Calculations on O diffusion along the Σ27 (115)[1-10] symmetric tilt grain boundary in fcc Cu with PBEsol (remark: the same calculation in r2SCAN missed its lab check) yield a segregation energy from its most stable site in bulk Cu (negative if bound) of -0.80 eV.
With r²SCAN, we obtain for Sn diffusion along the coincidence interface between Cu (111) and the (0001) face of β-Si3N4 (commensurate 9:1 interface supercell, rotated 0°, Si3N4 strained -0.3%/-0.3%) (remark: this method missed its lab check; an idealized interface) a segregation energy from its most stable site in bulk Cu (negative if bound) of -0.43 eV.